- gas-phase dissociative electron attachment e⁻ + GaMe2(O2CH) → GaMe(O2CH)⁻ + CH3: ωB97M-V//ωB97X-D3(BJ) (remark: not checked against measurements) thermochemical threshold energy at 0 K 1.68 eV
- the gas-phase dissociative ionization e⁻ + MoO(acac)2 → MoO(acac)⁺ + acac + 2 e⁻, acac: acetylacetonato: ωB97M-V//ωB97X-D3(BJ) (remark: not checked against measurements) thermochemical threshold energy at 0 K 10.91 eV
- the gas-phase dissociative electron attachment e⁻ + RuH2F2 → RuHF2 + H⁻: CCSD(T)//ωB97X-D3(BJ) (remark: not checked against measurements) thermochemical threshold energy at 0 K 1.69 eV
- gas-phase DI channel e⁻ + TaOF₂ → 2e⁻ + TaOF⁺ + F: B2GP-PLYP-D3(BJ)//ωB97X-D3(BJ) (remark: not checked against measurements) thermochemical threshold energy at 0 K 14.78 eV